Calculated properties

1. Ni3C (space group R-3c), +2% uniaxial strain along [11-20]: GGA-PBEsol (remark: without LO-TO splitting) highest-frequency Γ mode without LO–TO splitting 707 1/cm
2. Sc3CoAl3Si2 (space group P-62m): r²SCAN cell volume per atom 16.4 Å^3/atom